DFT results

When an O atom (bonded to 1 In, 1 Ga and 1 Zn; 2.68 Å from the defect) at an O vacancy holding one H (charge -1; as H on metal; the missing O was bonded to 2 In, 1 Ga and 1 Zn; nearest metals In at 1.9 Å, Ga at 1.9 Å, Zn at 2.0 Å, In at 2.7 Å and Ga at 3.6 Å) in InGaZnO4 quenched into the amorphous state at 270 K ps⁻¹ is calculated with LAK on r2SCAN geometries (remark: such values missed their lab check; a learned potential made the glass; it may ionize in a larger cell; metals trap two of the electrons, and in HSE06 such forms are almost never as stable as charge +1), the C_Q (e²qQ/h) of ¹⁷O is 3.70 MHz.